Computed values

r²SCAN gives an O atom (bonded to 2 In and 1 Ga; 1.61 Å from the defect) at interstitial H (charge +1; as a hydroxyl; nearest metals Ga at 2.5 Å, In at 2.6 Å, In at 2.6 Å, In at 2.9 Å and In at 2.9 Å) in amorphous In-Ga oxide (In:Ga = 1:2) (remark: not checked against measurements; a learned potential made the glass; includes a lasting rearrangement of the glass; without the cell's charged background, about 0.2 eV higher per unit of positive charge; with the core hole its sign may differ) an initial-state chemical shift of the O 1s binding energy from its mean in the defect-free film of 0.50 eV and an initial-state ΔBE(O 1s) vs. the same atom without the defect of 0.53 eV.

transition-state theory on rev-vdW-DF2//r2SCAN+rVV10 predicts that the reaction [C5H7O2]* + Ru(tmm)(CO)3 → [C5H7O2]Ru(tmm)(CO)2* + CO (Ru(tmm)(CO)3 = tricarbonyl(trimethylenemethane)ruthenium) at a full inhibitor layer of acetylacetone (enol) (bound by Hacac → C5H7O2* + ½ H2; 2.5 per nm²) on bare Ru(0001) (1.57 nm² cell, gas at 10 Pa) (remark: not checked against measurements; with estimated vibrations) has a log10 of the net rate per site in s⁻¹ at 150 °C, ignoring competing reactions of -15.2, a log10 of the net rate per site in s⁻¹ at 250 °C, ignoring competing reactions of -12.6 and a log10 of the net rate per site in s⁻¹ at 350 °C, ignoring competing reactions of -10.7.

HSE06 on r2SCAN geometries gives an O atom (bonded to 1 In, 1 Ga and 1 Zn; 2.94 Å from the defect) at interstitial H (charge -1; as a hydroxyl; nearest metals Ga at 2.5 Å, Zn at 2.8 Å, In at 2.9 Å, Ga at 3.0 Å and Zn at 3.3 Å) in amorphous phase of In-Ga-Zn-O with 1:1:2 cation stoichiometry (remark: such values missed their lab check; a learned potential made the glass; metals trap two of the electrons, and in HSE06 such forms are almost never as stable as charge +1; includes a lasting rearrangement of the glass) a ¹⁷O quadrupolar coupling constant C_Q of 5.65 MHz.

transition-state theory on ωB97M-V//r2SCAN+rVV10 with a CCSD(T) cluster correction gives the reaction GeH4(g) + H* → GeH3* + H2(g) (exchange with a surface group; the molecule's Ge atom gives one of its own H atoms to the leaving group, and takes the surface's) at a surface Si atom that is rebonded to a step on hydrogen-passivated silicon (001) 2×1 surface having SB steps with rebonded edge atoms (4.73 nm² cell) (remark: not checked against measurements) a log10 of the number of barrier crossings per second per free site from the gas at 1 Torr, 400 °C of -9.3, a log10 of the number of barrier crossings per second per free site from the gas at 1 Torr, 600 °C of -5.9, a log10 of the number of barrier crossings per second per free site from the gas at 1 Torr, 800 °C of -3.8, a log10 of the number of barrier crossings per second per free site from the gas at 1 Torr, 1000 °C of -2.2, a base-10 logarithm of the rate constant (s⁻¹) at 400 °C, with the adsorbed state as the initial state of -2.3 and a base-10 logarithm of the rate constant (s⁻¹) at 600 °C, with the adsorbed state as the initial state of 1.4.

HSE predicts that C on O's site next to F on O's site in β-Ga2O3 (C2/m) (in its lowest form at each charge) (remark: not checked against measurements) has a relaxation volume at charge +1, Fermi level at the top of the valence band of 7.6 Å^3, a relaxation volume ΔV_rel of the +1 charge state, Fermi energy at the conduction band edge of 15.0 Å^3, a formation energy shift per percent of tensile biaxial (001) strain, q = +1, at EF = EV of -278 meV/% and a formation energy change per unit tensile strain under [100] uniaxial stress, q = +1, EF at the valence band maximum of -89 meV/%.

harmonic transition-state theory on optB88-vdW//rev-vdW-DF2 gives scission of surface-bound Ir(PF₃)₃ into surface-bound Ir(PF₃)₂ and PF₃ on Ir(111) (remark: the same calculation in rev-vdW-DF2 missed its lab check on barriers; no saddle, as the path falls straight to the products) a log10(kf/s⁻¹) at 200 °C of 11.1, a log10(kf/s⁻¹) at 300 °C of 11.3, a log10(kf/s⁻¹) at 400 °C of 11.4 and a log10 of the backward rate constant in site⁻¹ s⁻¹ at 300 °C and unit coverages of 8.8.

BEEF-vdW on rev-vdW-DF2 geometries gives an ordered monolayer of the carboxylic acid C19H38O2 (R-COOH → RCOO* + H*, R = octadecyl, H* on a surface anion) on bare monoclinic HfO2(-111) (2.29 molecules per nm², 1 per cell) (remark: not checked against measurements) a grafting energy per molecule from the vapour onto the ungrafted surface (favourable when negative) of -3.16 eV.

r²SCAN predicts that an O atom (bonded to 2 In and 1 Zn; 3.55 Å from the defect) at an O vacancy holding two H (charge 0; as two H on metals; the missing O was bonded to 2 In and 2 Zn; nearest metals In at 1.9 Å, In at 2.2 Å, Zn at 2.3 Å, Zn at 2.3 Å and Ga at 3.4 Å) in a-InGaZnO₄ (low density, 5.24 g/cc) (remark: not checked against measurements; a learned potential made the glass; with the core hole its sign may differ) has an initial-state chemical shift of the O 1s binding energy from its mean in the defect-free film of -0.74 eV and an initial-state ΔBE(O 1s) vs. the same atom without the defect of 0.00 eV.

r²SCAN predicts that Ta (tantalum metal) (Im3̄m, No. 229) (in shear on (123) along [11-1], other stresses relaxed) has a shear force per unit deformed area at 1.4% shear strain of 0.80 GPa, a shear force per unit deformed area at 3.5% shear strain of 2.09 GPa, a shear force per unit deformed area at 7% shear strain of 3.99 GPa, a shear force per unit deformed area at 8.8% shear strain of 4.65 GPa, a shear force per unit deformed area at 9.6% shear strain of 4.78 GPa and a shear force per unit deformed area at 10.5% shear strain of 4.74 GPa.

HSE gives Mn replacing Al (Mn_Al) in corundum (aluminium oxide) (in its lowest form at each charge) (remark: the supercell may bias an open shell's anisotropy; not checked against measurements) a lowest principal value of the elastic dipole tensor for q = +1, EF = E_VBM (positive = expansive) of -0.8 eV, a median eigenvalue of Pij for q = +1 and EF = Ev (positive = lattice expansion) of -0.8 eV and a largest elastic dipole eigenvalue at charge +1, Fermi energy at the valence-band maximum (positive if the lattice expands) of 7.3 eV.

RPBE predicts that O on C's site next to a vacancy of C in rock-salt TaC (Fm-3m) (in the lowest form on its migration path) (remark: not checked against measurements) has a V_rel of 0.0 Å^3.

r2SCAN+rVV10 gives α-cristobalite SiO₂(101) bearing 4.9 single silanols per nm², after substitution of 4.9 OH per nm² by F (1.63 nm² cell) a highest occupied state of the slab's upper half relative to the vacuum level of -9.39 eV and an E_LUMO − E_vac for the upper half of the slab of -2.31 eV.

HSE06-D3(BJ)//r2SCAN+rVV10 gives the ligand transfer F* + AlCl(CH3)2 → Cl* + AlF(CH3)2, which hands Cl to a top Zn atom (originally bonded to 5 F) on ZnF₂ surface with (110) orientation (1.65 nm² cell) (remark: not checked against measurements) an adsorption energy before reaction (negative if bound) of -1.97 eV, a ΔE from separated reactants to adsorbed products, prior to desorption of -1.59 eV and an energy change of reaction at infinite separation of reactants and products, using the lowest-energy form of the surface found of -0.45 eV.

r²SCAN gives interstitial O in B4C (Cm) a minimum O–B interatomic distance in charge state 0 of 1.38 angstrom.

LAK on r2SCAN geometries gives a Ga atom (neighbours O at 1.79, 1.81, 1.87 and 1.88 Å; nearest metal Ga at 2.94 Å; 2.78 Å from the defect) at interstitial H (charge +1; as a hydroxyl; nearest metals Zn at 2.5 Å, Zn at 2.5 Å, In at 2.5 Å, Ga at 2.8 Å and Ga at 2.8 Å) in amorphous In-Ga-Zn oxide (In:Ga:Zn = 4:2:3) (remark: such values missed their lab check; a learned potential made the glass) a ⁷¹Ga quadrupolar coupling constant C_Q of -21.5 MHz and an electric-field-gradient (EFG) asymmetry η of 0.84.

r2SCAN on r2SCAN+rVV10 geometries gives the reaction Si-C + H2 → Si-H + H-C of one molecule with one Si-C bond in organosilicate glass (SiCOH) with 25% of its bridges as Si-CH₂-Si (Si₃₂C₁₆O₄₈H₃₂ model) (at one 1.87 Å bond picked as typical, with the attacked Si bonded to 1 O and 3 C, and the leaving C to 2 H and 2 Si at angles of 109°, 110° and 116° to the bond) (remark: the same calculation in r2SCAN+rVV10 missed its lab check on reaction energies; the glass is a bond-switching model) an energy of reaction from the separated gas molecule and glass, negative when energetically favored of 0.45 eV.